First-principles data

ferroelectric o-phase (Pca21) ZrO2 (001) layer between two grounded W (110) contacts, 8 cation planes thick, bcc W strained to fit the film, abrupt single-domain model, polarization counted from cubic fluorite, with 1/2 F added for each outermost cation at its top interface, polarized toward the top interface
functional: LDA on r²SCAN+rVV10 geometries
remark: not checked against measurements; includes any change in the interface's reconstruction
energy change from the stoichiometric interface (relative to F2 at 0 K, uncorrected): -4.20 eV per F added

ferroelectric o-phase (Pca21) ZrO2 (001) layer between two grounded Mo (110) contacts, 8 cation planes thick, bcc Mo strained to fit the film, abrupt single-domain model, polarization counted from cubic fluorite, with 1/2 F added for each outermost cation at its top interface, polarized toward the top interface
functional: PBEsol on r²SCAN+rVV10 geometries
remark: not checked against measurements; includes any change in the interface's reconstruction
energy change from the stoichiometric interface (relative to F2 at 0 K, uncorrected): -3.94 eV per F added

a shorted capacitor of polar (Pca21) Hf0.5Zr0.5O2 (001) between RuAl(110) electrodes, 8 cation planes thick, ordered alloy, CsCl-type RuAl strained to fit the film, abrupt single-domain model, polarization counted from cubic fluorite, with 1/2 F added for each outermost cation at its top interface, polarized toward the top interface
functional: RPBE on r²SCAN+rVV10 geometries
remark: not checked against measurements; includes any change in the interface's reconstruction
energy change from the stoichiometric interface (relative to F2 at 0 K, uncorrected): -3.63 eV per F added